Computed values

Calculations on Br substituting for S (site 4 of 4) in ZrSn3S8 in P-3m1 (1 in 24) with r2SCAN+rVV10 yield a computed HOMO-LUMO gap of 0.000 eV.
With GGA-PBEsol, we obtain for hexagonal Al2Cu3Ti(10-10) in P6_3/mmc, no. 194 (3.5 Å slab) a density of electronic states g(E) within roughly 0.2 eV on either side of the Fermi level of 0.804 states/eV per atom.